{"formula": "Al5AsSb4", "sg": "R3m", "case": "+2% uniaxial deformation along [1-100]", "xc": "DFT (PBEsol)", "volume [Å³ per atom]": 28.2}
{"formula": "Au3PS4", "sg": "I-42m", "xc": "MS0", "volume [Å³ per atom]": 20.7}